Within DFT (LDA), SnHfS2Se2 (space group Cm) is found to have a density of states within about 0.2 eV of the Fermi energy of 0.222 states/eV per atom.
Sc3RhAl3Si2 (space group P-62m) was studied in DFT-r2SCAN, where its ab-plane electron-phonon resistivity at 300 K equals 39.89 μΩ·cm, its phonon-limited resistivity along the c axis at 300 K equals 43.37 μΩ·cm, its λe-ph equals 0.291 and its electron mean free path λ (300 K) equals 8.345 nm.